DFT results

formula; space group; case; theory; remark; result
S3TeW2; Imm2; +1% strain applied along the [100] axis; PET-OMat-S+D3(BJ) (machine-learned potential); -; "elastic strain energy 0.989 meV per atom; σ_uniaxial (tensile > 0) 1.615 GPa"
Si4TaW; C2/m; -3% strain applied along the [100] axis; SevenNet-l3i5 (machine-learned potential); -; "elastic strain energy 12.55 meV per atom; σ_uniaxial (tensile > 0) -9.640 GPa"
2H-GeSi; -; -2.25% strain applied along the [1-100] axis; Tersoff (force field); -; "elastic strain energy 4.945 meV per atom; σ_uniaxial (tensile > 0) -3.272 GPa"
BiO6Pb2Ta; R-3; uniaxial ε_[11-20] = +2%, ε⊥ = 0; MACE-MPA-0 (machine-learned potential); -; "elastic strain energy 2.689 meV per atom; σ_uniaxial (tensile > 0) 2.677 GPa"
Mg3N6Si2Sn; P31m; (11-20) biaxial strain, ε = +1%; PBE; -; "elastic strain energy 1.945 meV per atom; mean biaxial stress (tension positive) 2.691 GPa"
AlGaSb2; P3m1; +0.75% strain applied along the [11-20] axis; PBEsol; -; "elastic strain energy 0.371 meV per atom; σ_uniaxial (tensile > 0) 0.592 GPa"
GeSiVZr; Pmm2; (001) biaxial strain, ε = -1.2%; MACE-MPA-0 (machine-learned potential); doubtful: it relaxed to a cell whose proportions differ from the given one's by over 8%; "elastic strain energy 2.624 meV per atom; mean biaxial stress (tension positive) -2.036 GPa"
BBe2F2O3Rb; R32; (0001) biaxial strain, ε = -3.6%; PET-OMat-S+D3(BJ) (machine-learned potential); -; "elastic strain energy 27.56 meV per atom; mean biaxial stress (tension positive) -9.966 GPa"
Hg2SSe; P3m1; -1% strain applied along the [0001] axis; PET-OMat-S (machine-learned potential); -; "elastic strain energy 0.531 meV per atom; σ_uniaxial (tensile > 0) -0.582 GPa"
TaW; Cmmm; -1.5% strain applied along the [100] axis; EAM (force field); -; "elastic strain energy 2.746 meV per atom; σ_uniaxial (tensile > 0) -3.494 GPa"
As3In4N; R3m; (10-10) plane strained biaxially by +2.4%, remaining dimensions unchanged; LDA; doubtful; elastic strain energy 13.06 meV per atom
Ga2N5Sc2Y; Imm2; uniaxial ε_[001] = +1.6%, ε⊥ = 0; PET-OMAD-S+D3(BJ) (machine-learned potential); -; "elastic strain energy 3.350 meV per atom; σ_uniaxial (tensile > 0) 5.923 GPa"
polar orthorhombic zirconium(IV) oxide; -; (001) biaxial strain, ε = -0.5%; rigid-ion Morse (force field); -; "elastic strain energy 1.114 meV per atom; mean biaxial stress (tension positive) -3.170 GPa"
AlLa3O9Ti2; P-3m1; strained +1.5% in shear between [0001] and [11-20]; SevenNet-0 (machine-learned potential); -; "elastic strain energy -4.454 meV per atom; τ_shear 0.903 GPa"
Cr2MoSi6; C222; (001) biaxial strain, ε = -0.8%; PET-OMAD-S+D3(BJ) (machine-learned potential); -; "elastic strain energy 2.145 meV per atom; mean biaxial stress (tension positive) -3.713 GPa"
N3Ti2Zr; P-3m1; (0001) biaxial strain, ε = +1.5%; PET-MAD-S 1.6 (machine-learned potential); -; "elastic strain energy 5.494 meV per atom; mean biaxial stress (tension positive) 5.603 GPa"
CoMnO8W2; P2; -2.25% strain applied along the [001] axis; CHGNet 0.3.0 (machine-learned potential); -; "elastic strain energy 2.124 meV per atom; σ_uniaxial (tensile > 0) -2.559 GPa"
rutile tin(IV) oxide; P42/mnm; -2% strain applied along the [001] axis; PBEsol; -; "elastic strain energy 4.858 meV per atom; σ_uniaxial (tensile > 0) -6.287 GPa"
GaO8P2Sc; P-4; (001) biaxial strain, ε = -2%; PBE; doubtful: it includes the strain energy of another functional's geometry; elastic strain energy 2.918 meV per atom
GeHfSi3Ti3; Pm; (010) biaxial strain, ε = +1.6%; PET-OMAD-S (machine-learned potential); -; "elastic strain energy 5.753 meV per atom; mean biaxial stress (tension positive) 3.645 GPa"
C4Fe3Ru; R3; strained +1.12% in shear between [11-20] and [1-100]; PBEsol; -; "elastic strain energy 0.479 meV per atom; τ_shear 1.548 GPa"
gallium monoarsenide (GaAs); -; (001) plane strained biaxially by +1.5%, remaining dimensions unchanged; GFN1-xTB (tight binding); -; "elastic strain energy 4.126 meV per atom; mean biaxial stress (tension positive) 1.758 GPa"
L12 MgAg3; Pm-3m; +1.5% biaxial strain in the (001) plane, other dimensions held; EAM (force field); -; "elastic strain energy 4.162 meV per atom; mean biaxial stress (tension positive) 2.334 GPa"
Fe2SSe; -; 2D form, uniaxial strain of +3% parallel to the shortest primitive vector, no Poisson relaxation; PBEsol; -; "elastic strain energy 6.547 meV per atom; uniaxial membrane stress (negative in compression) 2.372 N/m"